Computed values

1. Fe7Co (Im-3m), +1% isotropic strain within the (001) plane: SevenNet-l3i5 (machine-learned potential) E_strain 1.157 meV/atom, ⟨σ∥⟩ (tension positive) 1.594 GPa